Computed values

Formula	System	Method	Remark	¹⁸¹Ta isotropic hyperfine constant a [MHz]
rutile (O2Ti)	Ta-for-Ti substitution, charge 0, spin 1/2, about C2v symmetry, nucleus: Ta with 6 O at 1.96 to 1.99 Å, part of the defect, 8.86 Å from the atom with the most spin	DD-PBE0 on HSE06 geometries	transition-metal guests' couplings missed their lab check; the defect's images may have set the spin's place; the PAW potential made test molecules' isotropic parts too large; the isotropic part lacks core polarization	1.81